First-principles data

| formula | symmetry | case | method | remark | conduction-band effective mass [m0] | observed |
|---|---|---|---|---|---|---|
| GaAlN2 | P3m1, trigonal | - | DFT (PBEsol) | - | 0.23 | - |
| YScIn2N4 | R3m, rhombohedral | - | vdW-DF-cx | - | 0.35 | - |
| B1 SrTe | - | (001) biaxial strain, ε = +0.8% | WC | doubtful | 0.34 | - |
| BaCu2O2 | I4/mmm, tetragonal | - | PBEsol+U | - | 0.24 | - |
| sphalerite ZnSe | - | - | r2SCAN+D3(BJ) | - | 0.13 | electron mass = 0.14 m_e (298 K) |
| Li2ZrN2 | P-3m1, trigonal | (0001) biaxial strain, ε = -1.6% | DFT (r2SCAN) | - | 0.69 | - |
| GeSiC2 | P-4m2, tetragonal | +1% [001] uniaxial strain | DFT (PBEsol) | - | 0.30 | - |
| wurtzite ZnTe | P63mc | at 3 GPa | DFT (PBEsol) | - | 0.10 | ZnTe (F-43m) at ambient pressure: electron mass = 0.12 m_e (weighted average over directions) |
| Ga3AlP4 | P-43m | - | DFT (LDA) | - | 0.31 | - |
| NaNCO | R3m, rhombohedral | - | SCAN | - | 0.62 | - |
| K4ZnAs2 | R-3m, rhombohedral | - | DFT (LDA) | - | 0.23 | - |
| GaYN2 | P-4m2, tetragonal | - | DFT (PBEsol) | - | 0.22 | - |